Task: estimate the DFT-HSE06 result for Pb3CdS2Se2 (#160) (-4.5% uniaxial strain along [11-20], other dimensions held).
Answer: mean distance to the nearest neighbour 2.859 Å, shortest distance from Pb to its first shell of neighbours 2.894 Å and longest distance from Pb to its first shell of neighbours 3.048 Å